Simulation summary

InI [P6₃/mmc, #194] by HSE06+D3 => total magnetic moment per atom 0.0 μ_B/atom
Zr₅NiSb₃ [P6₃/mcm, #193] by DFT-r2SCAN => calculated density 7.86 g cm⁻³, ΔE vs. competing phases -38 meV/atom, E_coh per atom 5.32 eV atom⁻¹, total density of states (TDOS) at EF 0.68 per eV per atom
CaPt2Al2 [I4/mmm] by DFT-r2SCAN => ⟨σ_abs⟩/V over the 700–1350 nm band for a small sphere in H₂O 3.7 μm² per μm³, ⟨σ_abs⟩/V over the 400–700 nm band for a small sphere in H₂O 31.2 μm² per μm³
Nd₃ZrSb₅ [P6₃/mcm, #193] by DFT-r2SCAN (remark: 4f moments left out) => total magnetic moment per atom 0.0 μ_B/atom
Mg(IO₃)₂ [P2₁, #4] by DFT-r2SCAN (remark: without LO-TO splitting) => highest optical phonon frequency at Γ 853 cm^-1
HgZnGeS4 [I-4] by an independent-particle absorption spectrum (r²SCAN, shifted to HSE06's gap) => Δn(589 nm) 0.058, optical constant n at 589 nm 2.58, calculated absorption onset relative to the band gap 0.04 eV
HfTiBe₂ [Fm-3m, #225] by DFT-r2SCAN => calculated density 7.30 g cm⁻³, ΔE vs. competing phases 65 meV/atom, total density of states (TDOS) at EF 0.25 per eV per atom
LaMg2As2 [P-3m1] by DFT-PBEsol => line resistivity at 8 nm linewidth and 300 K (square cross-section) 42.4 micro-ohm cm
Li2Br3O2(ClO2) [P1] by DFT-HSE06 => calculated smallest direct band-gap energy Eg,dir 2.88 eV
LiRhS2 [P-3m1], temperature: 300, bands: hse06, carriers: holes, doping: 19 by perturbation theory (r²SCAN) => ion-clamped dielectric constant passed to AMSET 11.7
ZrHg₃ [Pm-3m, #221] by r²SCAN+rVV10 => total magnetic moment per atom 0.0 μ_B/atom
K₂LiScH₆ [Fm-3m, #225] by HSE06+D3 => total magnetic moment per atom 0.0 μ_B/atom